* (101)-oriented alpha-cristobalite SiO₂ with 4.9 Q3 Si-OH surface sites per nm², band of the O-H stretch of OH bonded to La and Si (one mode per cell) at the reacting site before the step La-O-H* + HfCl4 → La-O-HfCl3* + HCl (earlier: LaCp3 binds at O-H and loses Cp as CpH, then H2O replaces the grafted group's Cp with OH, releasing CpH (twice)), cell area 1.6 nm²: PBEsol (remark: not checked against measurements; other bonds also changed, which the equation doesn't show; rough, from few k-points) per-cell infrared absorption intensity summed over x and y in the surface plane 390 km/mol
* SiMe3(OH) adsorbed on bare monoclinic HfO2(-111), coverage 0.76 × 10¹⁴ cm⁻², molecular state: HSE06-D3//r2SCAN+rVV10 (remark: not checked against measurements; at best metastable, as a reacted form is lower in r2SCAN+rVV10) binding energy to the surface (negative if bound) -1.72 eV
* diffusion of the pair of substitutional Ge and a vacancy on Al sites along the Σ3 (112)[1-10] symmetric tilt grain boundary in L12 Al3Sc: RPBE (remark: not checked against measurements) defect segregation energy with respect to bulk Al₃Sc (negative = bound) -0.69 eV
* gaseous AlCl(SMe), name: chloro(methanethiolato)aluminium: binary-encounter-Bethe (BEB) theory on G0W0 levels//ωB97X-D3(BJ) (remark: not checked against measurements) total electron-impact ionization cross section at 70 eV 13.9 Å², total electron-impact ionization cross section at 100 eV 13.0 Å², total electron-impact ionization cross section at 200 eV 9.68 Å², total electron-impact ionization cross section at 500 eV 5.41 Å², total electron-impact ionization cross section at 1000 eV 3.21 Å²